DFT results

Compound & Space group & Case & Theory & Threshold energy for strong absorption (10 per micrometer) [eV] & Reflectance R at λ = 589 nm [%] & Refractive index at 589 nm & Extinction coefficient k at 589 nm & Refractive index at 193 nm & Extinction coefficient k at 193 nm \\
\hline
monoclinic In$_2$Si$_2$O$_7$ & C2/m & 10 GPa & GW (G0W0 from HSE06) & 7.710 & 6.067 & 1.654 & 0.000 & 1.842 & 0.028 \\
cubic MoHgF$_6$ & Fm$\bar{3}$m & - & r2SCAN+rVV10 & 4.615 & 4.381 & 1.529 & 0.000 & 1.155 & 0.588 \\